According to DFT-PBEsol, UWN4 (P4/mmm) has an atomic volume of 10.7 Å³/atom.